Calculated properties

## intermetallic Y4RuSn [C2/c]
DFT-r2SCAN results
average QTAIM atomic volume of Y: 21.8 Å³
average QTAIM atomic volume of Ru: 33.4 Å³
average QTAIM atomic volume of Sn: 47.5 Å³